amorphous HfO2 surface bearing 6.7 OH groups per nm², reaction O-H* + HfCl4 → O-HfCl3* + HCl at a full inhibitor layer of butyl(dimethylamino)dimethylsilane (bound by SiMe2(nBu)(NMe2) + H* → SiC6H15* + C2H7N; 2.5 per nm²), less one molecule per cell,, slab cell with a surface area of 1.19 nm² by ωB97M-V//r2SCAN+rVV10 (remark: not checked against measurements; one patch of a glass that a learned potential made) => transition-state energy (relative to the separated reactants) -0.61 eV, activation barrier (from the adsorbed state) 1.18 eV, shift of the transition-state energy by the inhibitor (inhibited less uninhibited surface, each at its best site) 0.99 eV, reaction energy (from the separated reactants to the adsorbed products) -0.78 eV, reaction energy (from the separated reactants to the separated products) -0.57 eV
TiN(100) (clean surface), tricarbonyl(trimethylenemethane)ruthenium adsorbed on a full inhibitor layer of 1,3-dimethylimidazol-2-ylidene (bound by IMe → C5H7N2* + ½ H2; 3.4 per nm²), less one molecule per cell,, 1.78 nm² surface unit cell, gas-phase pressure of 10 Pa by transition-state theory on optB88-vdW//r2SCAN+rVV10 (remark: not checked against measurements; with estimated vibrations) => log10 of the equilibrium fractional coverage by the intact molecule, ignoring reactions (250 °C) -5.9